{"formula": "gaseous HCOCl", "case": "name: formyl chloride", "xc": "r2SCAN-D4//ωB97X-D3(BJ)", "ionization energy (adiabatic) [eV]": 11.20}
{"formula": "amorphous Si3N4 with 4.3 NH2 and 4.3 NH per 100 Å² of surface", "case": "GeCl4 adsorbed, 1.16 nm² cell, gas at 10 Pa", "xc": "transition-state theory on rev-vdW-DF2//r2SCAN+rVV10", "remark": "not checked against measurements; includes a surface proton's move; one patch of a glass that a learned potential made; the slab has a lower form", "log10 θ_mol,eq (fractional, non-reactive) at 250 °C": -4.1}
{"formula": "a-InZnO (In:Zn = 1:1)", "case": "In atom (bonded to 5 O; to 6 O without the defect; 2.73 Å from the defect) at an O vacancy (charge +2; the missing O was bonded to 4 In; nearest metals In at 1.8 Å, In at 2.3 Å, In at 2.7 Å, In at 2.7 Å and In at 3.4 Å)", "xc": "HSE06 on r2SCAN geometries", "remark": "such values missed their lab check, which had only other elements; a learned potential made the glass; the structure isn't a minimum in HSE06; includes a lasting rearrangement of the glass", "nuclear quadrupole interaction constant C_Q(¹¹⁵In) [MHz]": 317}
{"formula": "one Ag atom on free-standing monolayer 1H-MoSe2 with a vacancy of one Mo and all its six Se neighbours", "xc": "HSE06+rVV10 on r2SCAN+rVV10 geometries", "remark": "the same calculation in r2SCAN+rVV10 missed its lab check; the empty opening is metastable", "binding energy at the most stable site, relative to the free atom (positive = bound) [eV]": 3.71, "energy change from an adatom on the pristine sheet to the most stable site [eV]": -2.98}
{"formula": "gaseous Zn(OtBu)⁻", "case": "singlet, anion of: (tert-butoxo)zinc", "xc": "ωB97X-D3(BJ)", "d(Zn–O) [angstrom]": 2.010}
{"formula": "amorphous Al2O3 with 7.2×10¹⁴ OH/cm²", "case": "bis(ethylbenzene)molybdenum adsorbed on a full inhibitor layer of ethanol (bound by EtOH + OH* → C2H5O* + H2O; 5.4 per nm²), less one molecule per cell,, 1.11 nm² cell", "xc": "r2SCAN+rVV10", "remark": "not checked against measurements; crowded by its periodic images; one patch of a glass that a learned potential made; the slab has a lower form", "E_ads of the molecule (negative = bound) [eV]": -0.95}
{"formula": "gas-phase dissociative ionization e⁻ + MePO3H2 → CH3PO2OH + H⁺ + 2 e⁻", "case": "parent molecule: methylphosphonic acid", "xc": "r2SCAN-D4//ωB97X-D3(BJ)", "remark": "not checked against measurements", "0 K thermochemical threshold energy [eV]": 18.03}
{"formula": "melt-quenched amorphous InGaZnO4 (quench rate 3 K/ps)", "case": "Ga atom (bonded to 4 O; 3.22 Å from the defect) at interstitial H (charge -1; as a hydroxyl; nearest metals Zn at 2.5 Å, Zn at 2.6 Å, Ga at 2.7 Å, Zn at 2.8 Å and Ga at 3.2 Å)", "xc": "LAK on r2SCAN geometries", "remark": "such values missed their lab check; a learned potential made the glass; metals trap two of the electrons, and in HSE06 such forms are almost never as stable as charge +1; includes a lasting rearrangement of the glass; the sign means little, as η is near 1", "nuclear quadrupole coupling constant C_Q of ⁷¹Ga [MHz]": 8.2}
{"formula": "F2* on β-Ga2O3(010) fluorinated with 2.9 on-top and 8.7 bridging F per nm²", "case": "coverage 0.73 per nm², intact", "xc": "HSE06-D3//r2SCAN+rVV10", "remark": "not checked against measurements; the surface is metastable, as it has a lower form; at best metastable, as a reacted form is lower in r2SCAN+rVV10", "adsorption energy E_ads (negative = exothermic) [eV]": -0.04}
{"formula": "reactant complex of the gas-phase abstraction Ni(tmeda)Cl2 + H → Ni(CH3N(CH3)CH2CHN(CH3)CH3)Cl2 + H2", "case": "doublet; tmeda: tetramethylethylenediamine", "xc": "ωB97X-D3(BJ)", "ΔS with respect to the free reactants at 298 K and 1 bar [J/(mol K)]": -115.7, "Ni–H distance for the extra bond between the two reactants [angstrom]": 1.41, "Ni-H Mayer bond order (extra bond between the reactants)": 0.80, "Hirshfeld group charge Q of the atoms originating from the first reactant [e]": -0.02, "sum of atomic spin populations over the first reactant": 1.10}
{"formula": "bare Mo(110) surface", "case": "C atom (in C2H6N; bonded to 3 H and N; one of 2 alike) of reacted Mo(NtBu)2(NMe2)2 (split into C10H24MoN3 (on Mo) and C2H6N (on Mo)), coverage 0.65 per nm²", "xc": "r2SCAN ΔSCF on r2SCAN+rVV10 geometries", "remark": "its lab check passed, but had no case like this; other products may be lower", "carbon 1s electron binding energy below the Fermi level after calibration against a single experimental peak [eV]": 285.50}
{"formula": "B substituting for Si at the (103)[010] symmetric tilt grain boundary in C11b WSi2", "case": "one solute atom per 1.00 nm²", "xc": "PBEsol", "remark": "not checked against measurements", "E_seg at the most stable segregation site, relative to a substitutional site in bulk WSi2 (negative if bound) [eV]": -0.27}
{"formula": "Si(111), with one CH3 on each top Si atom", "case": "etch step (*Si)3Si(CH3) + HF(g) + HF(g) → (*Si)2SiF(CH3) + *SiH + HF(g) (HF breaking the Si-Si back bond, with a second HF as the proton's relay), 1.15 nm² cell", "xc": "rev-vdW-DF2//r2SCAN+rVV10", "remark": "not checked against measurements", "energy change on co-adsorbing the two unreacted molecules (negative means bound) [eV]": -0.46, "net energy change from isolated reactants to isolated products [eV]": 0.17, "net energy change from separated reactants to separated products at the best site located [eV]": 0.05, "relative energy of the adsorbed product state (separated reactants = 0) [eV]": -0.12}
{"formula": "α-AlF3", "sg": "R-3c, No. 167", "case": "Ni substituting for Al", "xc": "r2SCAN with HSE06 band edges", "remark": "a further charge may be stable; this method missed its lab check", "highest stable charge state [e]": 1, "minimum stable charge state [e]": -1}
{"formula": "Ca2CdPt2", "sg": "Immm, No. 71", "case": "r2SCAN structure, axes a < b < c", "xc": "PBEsol", "ballistic-limit conductance per cross-sectional area, current crossing the (111) plane [×10¹⁵ S/m²]": 0.556}
{"formula": "Na single atom on defective free-standing 1H-MoSe2 monolayer with a four-atom vacancy (1 Mo + 3 neighbouring Se) cut from the upper side", "case": "where it lands from above", "xc": "r2SCAN+rVV10", "Na Bader charge [e]": 0.88, "Hirshfeld atomic spin moment, Na [Bohr magnetons]": 0.01, "total spin moment M_tot [Bohr magnetons]": 1, "shortest Na-Se distance [angstrom]": 3.05, "shortest Na-Mo distance [angstrom]": 3.25}